Cs$_8$AgAuBr$_6$ (Immm)
functional: MS-B86bl
remark: doubtful: it includes the strain energy of another functional's geometry
mixing energy relative to Cs$_4$AuBr$_3$ and Cs$_4$AgBr$_3$ in the Cmmm structure: 0.282 meV per atom